DFT results

We ran CCSD(T)//ωB97X-D3(BJ) on the gas-phase dissociative ionization e⁻ + BiMe → Bi + CH3⁺ + 2 e⁻ (remark: not checked against measurements) and found that its 0 K thermochemical threshold energy is 11.46 eV.